We ran DFT (r2SCAN) on Mn6CoRu5 intermetallic (space group Immm) and found that its ħω_p is 4.05 eV, its rms Fermi velocity ⟨v_F²⟩^(1/2) is 3.78 ×10⁵ m/s, its resistivity–mean free path product (ρλ) is 12.7 ×10⁻¹⁶ Ω m², its minimum unscreened plasma frequency is 3.97 eV, its maximum plasma frequency is 4.18 eV and its best-axis ρλ is 11.9 ×10⁻¹⁶ Ω m².

We ran DFT (r2SCAN) on the nickel rhodium silicide Ni3Rh4Si (space group I4/mmm) and found that its ħω_p is 3.78 eV, its rms Fermi velocity ⟨v_F²⟩^(1/2) is 2.89 ×10⁵ m/s, its resistivity–mean free path product (ρλ) is 10.6 ×10⁻¹⁶ Ω m², its minimum unscreened plasma frequency is 3.60 eV, its maximum plasma frequency is 3.87 eV and its best-axis ρλ is 10.1 ×10⁻¹⁶ Ω m².

We ran DFT (r2SCAN) on Pd4Zn2InSn intermetallic (space group P4/mmm) and found that its ħω_p is 7.35 eV, its rms Fermi velocity ⟨v_F²⟩^(1/2) is 9.96 ×10⁵ m/s, its resistivity–mean free path product (ρλ) is 9.26 ×10⁻¹⁶ Ω m², its minimum unscreened plasma frequency is 7.03 eV, its maximum plasma frequency is 7.50 eV and its best-axis ρλ is 8.92 ×10⁻¹⁶ Ω m².

When the manganese gold iodide Mn2AuI8 (space group C2/m) is calculated with r²SCAN+U+rVV10, the ħω_p is 0.55 eV, the rms Fermi velocity ⟨v_F²⟩^(1/2) is 1.73 ×10⁵ m/s, the resistivity–mean free path product (ρλ) is 362 ×10⁻¹⁶ Ω m², the minimum unscreened plasma frequency is 0.27 eV, the maximum plasma frequency is 0.85 eV and the best-axis ρλ is 179 ×10⁻¹⁶ Ω m².

When CaRuGa intermetallic (space group P4/nmm) is calculated with DFT (r2SCAN), the ħω_p is 3.61 eV, the rms Fermi velocity ⟨v_F²⟩^(1/2) is 4.54 ×10⁵ m/s, the resistivity–mean free path product (ρλ) is 17.7 ×10⁻¹⁶ Ω m², the minimum unscreened plasma frequency is 2.75 eV, the maximum plasma frequency is 3.97 eV and the best-axis ρλ is 14.7 ×10⁻¹⁶ Ω m².

When ordered In0.25Ga0.75 (space group P6_3/mmc) is calculated with DFT (r2SCAN), the ħω_p is 10.17 eV, the rms Fermi velocity ⟨v_F²⟩^(1/2) is 14.3 ×10⁵ m/s, the resistivity–mean free path product (ρλ) is 7.02 ×10⁻¹⁶ Ω m², the minimum unscreened plasma frequency is 9.44 eV, the maximum plasma frequency is 11.48 eV and the best-axis ρλ is 5.60 ×10⁻¹⁶ Ω m².

We ran DFT (r2SCAN) on PrOs2 intermetallic (space group P6_3/mmc) and found that its ħω_p is 3.81 eV, its rms Fermi velocity ⟨v_F²⟩^(1/2) is 3.24 ×10⁵ m/s, its resistivity–mean free path product (ρλ) is 11.8 ×10⁻¹⁶ Ω m², its minimum unscreened plasma frequency is 3.76 eV, its maximum plasma frequency is 3.84 eV and its best-axis ρλ is 11.4 ×10⁻¹⁶ Ω m².

We ran DFT (r2SCAN) on Sc8CoGa3 (space group P63mc) and found that its ħω_p is 0.76 eV, its rms Fermi velocity ⟨v_F²⟩^(1/2) is 2.03 ×10⁵ m/s, its resistivity–mean free path product (ρλ) is 198 ×10⁻¹⁶ Ω m², its minimum unscreened plasma frequency is 0.59 eV, its maximum plasma frequency is 0.83 eV and its best-axis ρλ is 177 ×10⁻¹⁶ Ω m².

When Ba2ScRhO6 (space group Fm-3m) is calculated with DFT (r2SCAN), the ħω_p is 1.70 eV, the rms Fermi velocity ⟨v_F²⟩^(1/2) is 2.12 ×10⁵ m/s, the resistivity–mean free path product (ρλ) is 40.1 ×10⁻¹⁶ Ω m² and the spin polarization of the current is -100 %.

We ran DFT (r2SCAN) on Mg5Pt4Ga intermetallic (space group P4/mmm) and found that its ħω_p is 6.39 eV, its rms Fermi velocity ⟨v_F²⟩^(1/2) is 8.84 ×10⁵ m/s, its resistivity–mean free path product (ρλ) is 11.3 ×10⁻¹⁶ Ω m², its minimum unscreened plasma frequency is 6.21 eV, its maximum plasma frequency is 6.47 eV and its best-axis ρλ is 10.4 ×10⁻¹⁶ Ω m².

We ran DFT (r2SCAN) on NiSbF (space group Pmn2_1) and found that its ħω_p is 1.66 eV, its rms Fermi velocity ⟨v_F²⟩^(1/2) is 2.93 ×10⁵ m/s, its resistivity–mean free path product (ρλ) is 59.1 ×10⁻¹⁶ Ω m², its minimum unscreened plasma frequency is 0.69 eV, its maximum plasma frequency is 2.26 eV and its best-axis ρλ is 34.6 ×10⁻¹⁶ Ω m².

When Sc2RuGa3 intermetallic (space group P6_3/mmc) is calculated with DFT (r2SCAN), the ħω_p is 2.27 eV, the rms Fermi velocity ⟨v_F²⟩^(1/2) is 2.30 ×10⁵ m/s, the resistivity–mean free path product (ρλ) is 25.0 ×10⁻¹⁶ Ω m², the minimum unscreened plasma frequency is 2.17 eV, the maximum plasma frequency is 2.32 eV and the best-axis ρλ is 23.3 ×10⁻¹⁶ Ω m².